CeNi4Si in Cmmm, +0.75% biaxial strain in the (001) plane by PBE => longest distance from Ce to its first shell of neighbours 3.248 Å, strain normal to the (001) plane -0.626 %